Relaxed structures from a DFT study of these cases:
- H2 adsorbed on β-Si3N4(0001) with 6.0 OH and 6.0 NH per nm², carrying the product of O-H* + Ru(EtCp)(dmpd) → O-Ru(EtCp)* + Hdmpd
- the reaction Ru(EtCp)* + H2 → RuH(EtCp)* + H* (with that H on an atom that held the fragment) on β-Si3N4(0001) with 6.0 OH and 6.0 NH per nm², carrying the product of O-H* + Ru(EtCp)(dmpd) → O-Ru(EtCp)* + Hdmpd
- the reaction Ru(EtCp)* + H2 → RuH* + EtCpH on β-Si3N4(0001) with 6.0 OH and 6.0 NH per nm², carrying the product of O-H* + Ru(EtCp)(dmpd) → O-Ru(EtCp)* + Hdmpd

They can include metastable forms and reference structures, such as a clean host or a free molecule. Learned potentials proposed many of the starting structures, and made any amorphous part.

A slab (C7H44N60O9RuSi45), relaxed in r2SCAN+rVV10 with the first 60 atoms held:
166
Lattice="13.1581 0 0 -6.5791 11.3953 0 0 0 27.5" pbc="T T F"
H 10.907 0.976 6
H 6.859 1.361 6
H 1.971 1.461 6
H 4.328 4.775 6
H 0.28 5.159 6
H 8.55 5.26 6
H -2.251 8.573 6
H 6.859 8.958 6
H 1.971 9.058 6
H 4.546 1.866 6.36
H -0.657 2.727 6.36
H 9.269 3.005 6.359
H -2.033 5.664 6.36
H 5.922 6.525 6.36
H 2.689 6.803 6.359
H 4.546 9.463 6.36
H -0.657 10.323 6.36
H -3.89 10.602 6.359
N 8.772 0 7.197
Si 10.487 0.212 7.197
Si 7.731 1.379 7.197
Si 1.52 2.207 7.197
N -0.203 2.392 7.197
N 4.609 2.426 7.197
N 8.752 2.779 7.197
N 2.193 3.798 7.197
Si 3.908 4.011 7.197
Si 1.152 5.177 7.197
Si 8.099 6.006 7.197
N -1.97 6.225 7.197
N 6.376 6.191 7.197
N 2.173 6.577 7.197
N -4.386 7.597 7.197
Si -2.672 7.809 7.197
Si 7.731 8.975 7.197
Si 1.52 9.804 7.197
N -0.203 9.989 7.197
N 4.609 10.023 7.197
N -4.406 10.375 7.197
N 4.386 0 8.649
N 10.985 1.02 8.649
N 1.97 1.372 8.649
N 6.783 1.406 8.649
Si 5.059 1.591 8.649
Si -1.152 2.42 8.649
Si 9.251 3.586 8.649
N -2.193 3.799 8.649
N 4.406 4.818 8.649
N 0.203 5.205 8.649
N 8.549 5.171 8.649
Si -1.52 5.389 8.649
Si 5.427 6.218 8.649
Si 2.672 7.384 8.649
N 4.386 7.597 8.649
N -2.173 8.617 8.649
N 1.97 8.969 8.649
N 6.782 9.003 8.649
Si 5.059 9.188 8.649
Si -1.152 10.017 8.649
Si -3.908 11.183 8.649
N 8.773 0.003 10.121
Si 10.493 0.199 10.099
Si 7.74 1.392 10.099
Si 1.505 2.209 10.098
N -0.22 2.398 10.099
N 4.613 2.406 10.101
N 8.769 2.789 10.097
N 2.193 3.799 10.122
Si 3.915 3.994 10.098
Si 1.161 5.19 10.098
Si 8.082 6.006 10.096
N -1.964 6.21 10.1
N 6.356 6.192 10.1
N 2.187 6.591 10.1
N 8.768 7.595 10.114
Si -2.671 7.798 10.101
Si 7.738 8.986 10.097
Si 1.508 9.807 10.098
N -0.219 9.99 10.101
N 4.615 10.007 10.099
N -4.397 10.388 10.097
N 8.519 5.169 11.545
N 1.974 8.987 11.544
N 6.797 9.024 11.548
N 11 0.994 11.552
N 1.941 1.375 11.551
N 6.8 1.432 11.551
Si 5.079 1.576 11.561
Si -1.164 2.408 11.561
Si 9.249 3.603 11.558
N 4.417 4.787 11.552
N 0.222 5.228 11.551
Si -1.499 5.393 11.566
Si 5.414 6.2 11.564
Si 2.668 7.408 11.562
N -2.186 8.597 11.553
Si 5.077 9.183 11.562
Si -1.163 9.992 11.567
Si -3.913 11.198 11.558
N -2.189 3.803 11.66
N 4.389 7.594 11.664
N -2.196 11.389 11.655
N -0.145 9.991 12.929
Si 10.474 0.223 13.02
Si 7.731 1.355 13.019
Si 1.534 2.216 13.015
N -0.169 2.424 12.971
N 4.56 2.432 12.97
N 8.774 2.724 12.957
Si 3.891 4.014 13.018
Si 1.155 5.161 13.016
Si 8.114 6.01 13.01
N -2.01 6.246 12.975
N 6.408 6.209 12.973
N 2.183 6.533 12.966
Si -2.685 7.827 13.029
Si 7.732 8.95 13.012
Si 1.535 9.815 13.014
N 4.573 10.04 12.973
N -4.407 10.333 12.968
N 8.764 7.588 13.124
N 8.778 0.001 13.163
N 2.192 3.796 13.154
H 4.084 1.803 13.617
H 9.545 2.634 13.618
H -0.47 3.148 13.624
H -2.484 5.623 13.629
H 2.947 6.455 13.635
H 6.11 6.932 13.628
H 4.095 9.418 13.626
H -3.639 10.254 13.639
H -0.616 10.245 13.794
H 6.015 2.028 14.147
H 1.887 0.413 14.187
H 11.857 1.411 14.225
H 8.459 4.222 14.219
H 5.274 5.199 14.222
H -0.556 5.767 14.227
H 6.017 9.552 14.223
O 10.946 1.086 14.325
O 2.046 1.367 14.317
O 6.759 1.423 14.326
O 4.363 4.873 14.323
O 0.172 5.129 14.32
O 8.636 5.173 14.313
H 1.829 8.049 14.269
O -2.24 8.655 14.341
O 6.751 8.921 14.319
O 2.056 8.99 14.328
H 4.901 0.992 15.883
Ru -2.19 9.594 16.007
H 0.8 11.073 15.965
C 4.693 0.197 16.58
H 2.456 0.181 16.697
C 0.584 10.856 17.012
C -3.179 11.162 17.016
H 1.041 9.89 17.243
C -0.891 10.76 17.2
H 7.34 1.534 17.625
H 8.847 0.62 17.725
C 7.769 0.565 17.883
C -2.991 10.067 17.916
C -1.592 9.829 18.033
H -3.776 9.486 18.376
H -1.13 9.03 18.594
H 7.585 0.382 18.943

A slab (C7H46N60O9RuSi45), relaxed in r2SCAN+rVV10 with the first 60 atoms held:
168
Lattice="13.1581 0 0 -6.5791 11.3953 0 0 0 27.5" pbc="T T F"
H 10.907 0.976 6
H 6.859 1.361 6
H 1.971 1.461 6
H 4.328 4.775 6
H 0.28 5.159 6
H 8.55 5.26 6
H -2.251 8.573 6
H 6.859 8.958 6
H 1.971 9.058 6
H 4.546 1.866 6.36
H -0.657 2.727 6.36
H 9.269 3.005 6.359
H -2.033 5.664 6.36
H 5.922 6.525 6.36
H 2.689 6.803 6.359
H 4.546 9.463 6.36
H -0.657 10.323 6.36
H -3.89 10.602 6.359
N 8.772 0 7.197
Si 10.487 0.212 7.197
Si 7.731 1.379 7.197
Si 1.52 2.207 7.197
N -0.203 2.392 7.197
N 4.609 2.426 7.197
N 8.752 2.779 7.197
N 2.193 3.798 7.197
Si 3.908 4.011 7.197
Si 1.152 5.177 7.197
Si 8.099 6.006 7.197
N -1.97 6.225 7.197
N 6.376 6.191 7.197
N 2.173 6.577 7.197
N -4.386 7.597 7.197
Si -2.672 7.809 7.197
Si 7.731 8.975 7.197
Si 1.52 9.804 7.197
N -0.203 9.989 7.197
N 4.609 10.023 7.197
N -4.406 10.375 7.197
N 4.386 0 8.649
N 10.985 1.02 8.649
N 1.97 1.372 8.649
N 6.783 1.406 8.649
Si 5.059 1.591 8.649
Si -1.152 2.42 8.649
Si 9.251 3.586 8.649
N -2.193 3.799 8.649
N 4.406 4.818 8.649
N 0.203 5.205 8.649
N 8.549 5.171 8.649
Si -1.52 5.389 8.649
Si 5.427 6.218 8.649
Si 2.672 7.384 8.649
N 4.386 7.597 8.649
N -2.173 8.617 8.649
N 1.97 8.969 8.649
N 6.782 9.003 8.649
Si 5.059 9.188 8.649
Si -1.152 10.017 8.649
Si -3.908 11.183 8.649
N 8.774 0.006 10.116
Si 10.494 0.2 10.098
Si 7.737 1.392 10.103
Si 1.504 2.208 10.098
N -0.222 2.401 10.1
N 4.614 2.407 10.101
N 8.759 2.799 10.101
N 2.193 3.797 10.124
Si 3.915 3.993 10.099
Si 1.162 5.189 10.097
Si 8.081 6.004 10.103
N -1.969 6.208 10.095
N 6.356 6.189 10.101
N 2.186 6.589 10.099
N 8.765 7.594 10.142
Si -2.672 7.796 10.097
Si 7.737 8.988 10.101
Si 1.51 9.809 10.097
N -0.216 9.994 10.099
N 4.623 10.009 10.099
N -4.401 10.387 10.094
N 10.998 0.997 11.548
N 1.934 1.37 11.549
N 0.219 5.228 11.548
N -2.195 8.601 11.534
N 1.989 8.992 11.538
N 6.795 1.423 11.555
Si 5.075 1.575 11.565
Si -1.166 2.41 11.562
Si 9.244 3.604 11.565
N 4.416 4.787 11.553
N 8.522 5.184 11.565
Si -1.502 5.394 11.559
Si 5.411 6.199 11.562
Si 2.666 7.41 11.558
N 6.804 9.018 11.559
Si 5.077 9.179 11.558
Si -1.163 9.994 11.565
Si -3.913 11.196 11.555
N -2.199 11.39 11.643
N -2.194 3.805 11.664
N 4.388 7.593 11.659
N -0.155 9.958 12.929
Si 10.46 0.225 13.011
Si 7.713 1.342 13.032
Si 1.533 2.214 13.016
N -0.171 2.427 12.971
N 4.559 2.436 12.968
N 8.763 2.715 12.959
Si 3.887 4.013 13.019
Si 1.151 5.162 13.014
Si 8.103 6.004 13.043
N 6.407 6.234 12.969
N -2.02 6.256 12.957
N 2.178 6.535 12.961
Si -2.643 7.861 13.036
Si 7.721 8.969 13.041
Si 1.523 9.809 13.013
N 4.555 10.037 12.966
N -4.387 10.325 12.971
N 2.19 11.389 13.146
N 2.187 3.797 13.157
N -4.386 7.597 13.308
H 4.11 1.81 13.636
H 9.538 2.613 13.615
H -0.473 3.148 13.626
H -2.483 5.627 13.61
H 2.941 6.457 13.632
H 6.093 6.955 13.618
H 4.042 9.418 13.596
H -3.57 10.162 13.573
H -0.692 9.869 13.793
H 1.942 0.389 14.11
H 8.421 4.139 14.12
H 5.906 9.571 14.071
H 11.847 1.408 14.218
H 5.271 5.195 14.233
H -0.553 5.793 14.224
O 10.934 1.089 14.313
O 2.045 1.344 14.3
H 6.029 2.003 14.252
O 4.356 4.88 14.322
O 0.163 5.141 14.316
O 8.571 5.088 14.308
H 1.829 8.044 14.268
O -2.221 8.792 14.261
O 2.053 8.986 14.324
O 6.659 8.976 14.278
O 6.774 1.391 14.358
H -2.619 6.621 15.64
H -2.304 11.179 15.629
Ru -3.568 8.08 15.723
H -3.441 6.391 15.877
H -5.001 10.651 15.929
H -0.566 9.404 16.2
C -4.55 9.845 16.486
H -0.008 11.06 16.46
C -2.143 10.816 16.649
H 6.909 8.397 16.76
C -0.716 10.304 16.799
C 7.934 8.66 16.963
C -3.203 9.809 16.963
H 4.275 0.287 17.301
C -4.304 7.914 17.739
C -3.04 8.601 17.718
H -0.484 10.066 17.839
H 8.653 6.974 18.23
H -2.13 8.276 18.199

A slab (C7H46N60O9RuSi45), relaxed in r2SCAN+rVV10 with the first 60 atoms held:
168
Lattice="13.1581 0 0 -6.5791 11.3953 0 0 0 27.5" pbc="T T F"
H 10.907 0.976 6
H 6.859 1.361 6
H 1.971 1.461 6
H 4.328 4.775 6
H 0.28 5.159 6
H 8.55 5.26 6
H -2.251 8.573 6
H 6.859 8.958 6
H 1.971 9.058 6
H 4.546 1.866 6.36
H -0.657 2.727 6.36
H 9.269 3.005 6.359
H -2.033 5.664 6.36
H 5.922 6.525 6.36
H 2.689 6.803 6.359
H 4.546 9.463 6.36
H -0.657 10.323 6.36
H -3.89 10.602 6.359
N 8.772 0 7.197
Si 10.487 0.212 7.197
Si 7.731 1.379 7.197
Si 1.52 2.207 7.197
N -0.203 2.392 7.197
N 4.609 2.426 7.197
N 8.752 2.779 7.197
N 2.193 3.798 7.197
Si 3.908 4.011 7.197
Si 1.152 5.177 7.197
Si 8.099 6.006 7.197
N -1.97 6.225 7.197
N 6.376 6.191 7.197
N 2.173 6.577 7.197
N -4.386 7.597 7.197
Si -2.672 7.809 7.197
Si 7.731 8.975 7.197
Si 1.52 9.804 7.197
N -0.203 9.989 7.197
N 4.609 10.023 7.197
N -4.406 10.375 7.197
N 4.386 0 8.649
N 10.985 1.02 8.649
N 1.97 1.372 8.649
N 6.783 1.406 8.649
Si 5.059 1.591 8.649
Si -1.152 2.42 8.649
Si 9.251 3.586 8.649
N -2.193 3.799 8.649
N 4.406 4.818 8.649
N 0.203 5.205 8.649
N 8.549 5.171 8.649
Si -1.52 5.389 8.649
Si 5.427 6.218 8.649
Si 2.672 7.384 8.649
N 4.386 7.597 8.649
N -2.173 8.617 8.649
N 1.97 8.969 8.649
N 6.782 9.003 8.649
Si 5.059 9.188 8.649
Si -1.152 10.017 8.649
Si -3.908 11.183 8.649
N 8.774 0.006 10.117
Si 10.494 0.2 10.098
Si 7.737 1.392 10.104
Si 1.503 2.208 10.098
N -0.222 2.401 10.099
N 4.614 2.406 10.101
N 8.759 2.799 10.102
N 2.193 3.797 10.124
Si 3.915 3.993 10.099
Si 1.162 5.189 10.098
Si 8.081 6.004 10.103
N -1.969 6.208 10.096
N 6.357 6.189 10.101
N 2.187 6.589 10.099
N 8.765 7.594 10.141
Si -2.671 7.796 10.097
Si 7.737 8.988 10.1
Si 1.51 9.809 10.097
N -0.216 9.994 10.099
N 4.622 10.009 10.098
N -4.401 10.387 10.094
N 10.999 0.997 11.548
N 1.934 1.37 11.549
N 0.219 5.227 11.548
N -2.194 8.601 11.534
N 1.989 8.992 11.538
N 6.795 1.423 11.555
Si 5.075 1.575 11.565
Si -1.166 2.411 11.562
Si 9.243 3.604 11.566
N 4.417 4.787 11.554
N 8.523 5.185 11.565
Si -1.502 5.393 11.56
Si 5.412 6.199 11.562
Si 2.667 7.41 11.558
N 6.803 9.018 11.557
Si 5.076 9.179 11.557
Si -1.163 9.994 11.565
Si -3.913 11.196 11.554
N -2.2 11.39 11.644
N -2.195 3.805 11.664
N 4.389 7.592 11.659
N -0.154 9.961 12.929
Si 10.461 0.225 13.012
Si 7.712 1.342 13.034
Si 1.533 2.215 13.015
N -0.171 2.428 12.971
N 4.561 2.437 12.969
N 8.761 2.717 12.961
Si 3.888 4.013 13.02
Si 1.152 5.162 13.014
Si 8.105 6.006 13.043
N 6.408 6.23 12.97
N -2.021 6.255 12.959
N 2.18 6.533 12.96
Si -2.642 7.86 13.035
Si 7.719 8.968 13.039
Si 1.523 9.81 13.012
N 4.554 10.035 12.965
N -4.389 10.327 12.97
N 2.191 11.39 13.146
N 2.188 3.797 13.158
N -4.385 7.6 13.306
H 4.11 1.811 13.636
H 9.536 2.615 13.617
H -0.472 3.151 13.624
H -2.485 5.627 13.612
H 2.943 6.457 13.632
H 6.095 6.954 13.618
H 4.037 9.417 13.593
H -3.57 10.159 13.567
H -0.691 9.862 13.792
H 1.948 0.388 14.101
H 8.425 4.148 14.132
H 5.898 9.559 14.067
H 11.851 1.41 14.212
H 6.027 1.999 14.25
H 5.271 5.196 14.233
H -0.551 5.792 14.226
O 10.94 1.086 14.314
O 2.044 1.343 14.299
O 4.357 4.879 14.324
O 0.164 5.14 14.316
O 8.579 5.097 14.312
H 1.828 8.044 14.266
O -2.214 8.79 14.257
O 2.053 8.986 14.322
O 6.653 8.966 14.274
O 6.773 1.389 14.361
H -2.369 11.209 15.374
H -2.661 6.659 15.661
Ru -3.576 8.137 15.727
H -5.134 10.647 15.842
H -3.481 6.453 15.934
C -4.618 9.907 16.432
C -2.256 10.997 16.441
H -1.249 10.594 16.566
C -3.257 9.966 16.847
H 4.922 1.619 16.935
H 6.926 8.397 16.857
C 7.946 8.715 16.993
H 3.18 1.343 17.053
C 4.16 0.899 17.235
C -2.996 8.811 17.658
C -4.22 8.062 17.77
H -2.05 8.572 18.121
H 4.263 0.722 18.307
H 8.809 7.142 18.32

A slab (C7H44N60O9RuSi45), relaxed in r2SCAN+rVV10 with the first 60 atoms held:
166
Lattice="13.1581 0 0 -6.5791 11.3953 0 0 0 27.5" pbc="T T F"
H 10.907 0.976 6
H 6.859 1.361 6
H 1.971 1.461 6
H 4.328 4.775 6
H 0.28 5.159 6
H 8.55 5.26 6
H -2.251 8.573 6
H 6.859 8.958 6
H 1.971 9.058 6
H 4.546 1.866 6.36
H -0.657 2.727 6.36
H 9.269 3.005 6.359
H -2.033 5.664 6.36
H 5.922 6.525 6.36
H 2.689 6.803 6.359
H 4.546 9.463 6.36
H -0.657 10.323 6.36
H -3.89 10.602 6.359
N 8.772 0 7.197
Si 10.487 0.212 7.197
Si 7.731 1.379 7.197
Si 1.52 2.207 7.197
N -0.203 2.392 7.197
N 4.609 2.426 7.197
N 8.752 2.779 7.197
N 2.193 3.798 7.197
Si 3.908 4.011 7.197
Si 1.152 5.177 7.197
Si 8.099 6.006 7.197
N -1.97 6.225 7.197
N 6.376 6.191 7.197
N 2.173 6.577 7.197
N -4.386 7.597 7.197
Si -2.672 7.809 7.197
Si 7.731 8.975 7.197
Si 1.52 9.804 7.197
N -0.203 9.989 7.197
N 4.609 10.023 7.197
N -4.406 10.375 7.197
N 4.386 0 8.649
N 10.985 1.02 8.649
N 1.97 1.372 8.649
N 6.783 1.406 8.649
Si 5.059 1.591 8.649
Si -1.152 2.42 8.649
Si 9.251 3.586 8.649
N -2.193 3.799 8.649
N 4.406 4.818 8.649
N 0.203 5.205 8.649
N 8.549 5.171 8.649
Si -1.52 5.389 8.649
Si 5.427 6.218 8.649
Si 2.672 7.384 8.649
N 4.386 7.597 8.649
N -2.173 8.617 8.649
N 1.97 8.969 8.649
N 6.782 9.003 8.649
Si 5.059 9.188 8.649
Si -1.152 10.017 8.649
Si -3.908 11.183 8.649
N 8.776 0.003 10.112
Si 10.494 0.202 10.101
Si 7.736 1.386 10.102
Si 1.5 2.21 10.098
N -0.224 2.401 10.101
N 4.615 2.406 10.101
N 8.753 2.798 10.102
N 2.194 3.797 10.121
Si 3.915 3.992 10.098
Si 1.164 5.188 10.096
Si 8.084 6.006 10.103
N -1.967 6.213 10.093
N 6.359 6.188 10.103
N 2.189 6.588 10.098
N 8.765 7.598 10.143
Si -2.672 7.798 10.092
Si 7.736 8.991 10.098
Si 1.512 9.808 10.098
N -0.217 9.989 10.099
N 4.62 10.008 10.097
N -4.403 10.391 10.097
N 6.789 1.38 11.543
N 0.221 5.226 11.546
Si -1.499 5.385 11.548
N -2.197 8.613 11.53
N 1.98 8.985 11.539
N 10.995 0.996 11.552
N 1.933 1.377 11.552
Si 5.08 1.575 11.564
Si -1.174 2.41 11.566
Si 9.235 3.597 11.573
N 4.416 4.788 11.553
N 8.541 5.196 11.566
Si 5.413 6.196 11.564
Si 2.666 7.406 11.558
N 6.796 9.018 11.553
Si 5.066 9.183 11.559
Si -1.16 10.004 11.563
Si -3.917 11.207 11.555
N -2.198 3.807 11.657
N 4.391 7.59 11.664
N -2.203 11.39 11.652
N 8.707 2.716 12.921
N -2.007 6.264 12.941
N -0.163 9.933 12.935
Si 10.45 0.239 13.024
Si 7.71 1.34 13.026
Si 1.529 2.219 13.02
N -0.173 2.429 12.97
N 4.563 2.44 12.961
Si 3.887 4.011 13.018
Si 1.151 5.162 13.014
Si 8.111 5.994 13.032
N 6.415 6.219 12.978
N 2.18 6.531 12.961
Si -2.641 7.856 13.005
Si 7.704 8.984 13.027
Si 1.523 9.802 13.016
N 4.548 10.041 12.962
N -4.404 10.335 12.964
N 2.182 11.38 13.143
N 2.188 3.8 13.157
N -4.39 7.609 13.291
H -0.491 3.128 13.639
H -2.446 5.634 13.609
H 2.945 6.45 13.629
H 6.104 6.947 13.622
H 4.041 9.422 13.597
H -3.613 10.231 13.602
H 4.152 1.813 13.651
H 9.114 3.024 13.796
H -0.668 9.998 13.814
H 5.906 9.585 14.084
H 1.87 0.425 14.215
H 11.858 1.375 14.243
H 5.28 5.18 14.221
H -0.535 5.818 14.235
O 10.951 1.049 14.344
O 2.037 1.376 14.324
H 6.088 2.028 14.317
O 4.361 4.879 14.32
O 8.653 5.114 14.309
O 0.167 5.152 14.321
H 1.831 8.034 14.262
O -2.28 8.684 14.34
O 2.052 8.976 14.325
O 6.665 8.992 14.285
O 6.777 1.352 14.36
H 8.846 5.713 15.064
Ru -3.757 7.971 15.528
H -0.65 8.036 16.229
H 6.8 7.292 16.666
C 7.809 7.56 16.936
H -5.417 9.791 16.924
H 8.853 5.589 17.122
C 8.9 6.67 17.141
C -4.845 8.887 17.073
H -1.642 5.903 17.188
C -0.561 7.77 17.284
H 0.395 7.27 17.438
C -3.066 7.439 17.446
C -3.447 8.815 17.426
H -2.792 9.658 17.581
C -1.713 6.865 17.708
H -0.548 8.696 17.861
H -1.635 6.633 18.778

A slab (C7H44N60O9RuSi45), relaxed in r2SCAN+rVV10 with the first 60 atoms held:
166
Lattice="13.1581 0 0 -6.5791 11.3953 0 0 0 27.5" pbc="T T F"
H 10.907 0.976 6
H 6.859 1.361 6
H 1.971 1.461 6
H 4.328 4.775 6
H 0.28 5.159 6
H 8.55 5.26 6
H -2.251 8.573 6
H 6.859 8.958 6
H 1.971 9.058 6
H 4.546 1.866 6.36
H -0.657 2.727 6.36
H 9.269 3.005 6.359
H -2.033 5.664 6.36
H 5.922 6.525 6.36
H 2.689 6.803 6.359
H 4.546 9.463 6.36
H -0.657 10.323 6.36
H -3.89 10.602 6.359
N 8.772 0 7.197
Si 10.487 0.212 7.197
Si 7.731 1.379 7.197
Si 1.52 2.207 7.197
N -0.203 2.392 7.197
N 4.609 2.426 7.197
N 8.752 2.779 7.197
N 2.193 3.798 7.197
Si 3.908 4.011 7.197
Si 1.152 5.177 7.197
Si 8.099 6.006 7.197
N -1.97 6.225 7.197
N 6.376 6.191 7.197
N 2.173 6.577 7.197
N -4.386 7.597 7.197
Si -2.672 7.809 7.197
Si 7.731 8.975 7.197
Si 1.52 9.804 7.197
N -0.203 9.989 7.197
N 4.609 10.023 7.197
N -4.406 10.375 7.197
N 4.386 0 8.649
N 10.985 1.02 8.649
N 1.97 1.372 8.649
N 6.783 1.406 8.649
Si 5.059 1.591 8.649
Si -1.152 2.42 8.649
Si 9.251 3.586 8.649
N -2.193 3.799 8.649
N 4.406 4.818 8.649
N 0.203 5.205 8.649
N 8.549 5.171 8.649
Si -1.52 5.389 8.649
Si 5.427 6.218 8.649
Si 2.672 7.384 8.649
N 4.386 7.597 8.649
N -2.173 8.617 8.649
N 1.97 8.969 8.649
N 6.782 9.003 8.649
Si 5.059 9.188 8.649
Si -1.152 10.017 8.649
Si -3.908 11.183 8.649
N 8.773 0.006 10.115
Si 10.492 0.2 10.097
Si 7.736 1.393 10.104
Si 1.504 2.209 10.098
N -0.221 2.399 10.099
N 4.614 2.406 10.101
N 8.758 2.799 10.102
N 2.195 3.797 10.121
Si 3.916 3.993 10.099
Si 1.163 5.188 10.097
Si 8.08 6.003 10.104
N -1.968 6.208 10.095
N 6.356 6.19 10.102
N 2.186 6.59 10.098
N 8.765 7.593 10.143
Si -2.671 7.795 10.095
Si 7.737 8.988 10.098
Si 1.511 9.809 10.097
N -0.217 9.995 10.1
N 4.619 10.008 10.097
N -4.4 10.388 10.095
N 10.997 0.994 11.548
N 0.219 5.222 11.545
N -2.194 8.606 11.533
N 1.984 8.991 11.539
N 1.935 1.374 11.55
N 6.794 1.422 11.555
Si 5.075 1.577 11.567
Si -1.166 2.405 11.562
Si 9.243 3.603 11.568
N 4.418 4.786 11.553
N 8.522 5.184 11.567
Si -1.501 5.385 11.555
Si 5.412 6.198 11.564
Si 2.663 7.409 11.559
N 6.798 9.017 11.55
Si 5.07 9.178 11.555
Si -1.163 9.999 11.565
Si -3.916 11.201 11.556
N -2.201 11.391 11.648
N -2.194 3.799 11.661
N 4.387 7.59 11.66
N -2.019 6.252 12.945
N -0.161 9.946 12.935
Si 10.457 0.222 13.01
Si 7.712 1.345 13.034
Si 1.533 2.214 13.019
N -0.171 2.42 12.971
N 4.558 2.437 12.969
N 8.762 2.717 12.963
Si 3.886 4.013 13.019
Si 1.15 5.16 13.013
Si 8.106 6.002 13.047
N 6.409 6.229 12.974
N 2.174 6.533 12.96
Si -2.637 7.851 13.019
Si 7.708 8.971 13.03
Si 1.52 9.808 13.015
N 4.549 10.034 12.962
N -4.404 10.329 12.965
N 2.186 11.389 13.141
N 2.187 3.797 13.151
N -4.386 7.602 13.295
H 4.12 1.812 13.644
H 9.537 2.614 13.619
H -0.475 3.138 13.629
H -2.454 5.636 13.631
H 2.933 6.461 13.636
H 6.097 6.953 13.622
H 4.039 9.415 13.594
H -3.613 10.218 13.603
H -0.683 9.906 13.808
H 5.895 9.568 14.067
H 1.884 0.42 14.217
H 11.845 1.403 14.219
H 8.452 4.164 14.162
H 5.268 5.198 14.229
O 10.932 1.083 14.313
O 2.047 1.373 14.321
H 6.037 1.997 14.276
O 4.354 4.883 14.321
O 0.169 5.128 14.318
O 8.602 5.116 14.323
H -0.529 5.799 14.267
H 1.82 8.053 14.29
O -2.244 8.692 14.326
O 2.056 8.991 14.326
O 6.647 8.969 14.267
O 6.776 1.378 14.361
Ru -3.752 8.044 15.559
H -1.443 10.193 16.223
H 6.97 6.911 16.643
H 7.324 9.578 16.714
C 7.874 7.426 16.929
H -3.693 11.176 16.873
C -5.093 8.836 16.967
H 9.327 5.758 17.232
C 9.125 6.819 17.241
C -1.652 10.565 17.227
H 5.285 0.197 17.297
C -3.728 9.123 17.36
C -3.077 7.862 17.534
C -3.145 10.488 17.525
H -2.041 7.71 17.797
H -1.073 9.966 17.932
H -3.341 10.83 18.55
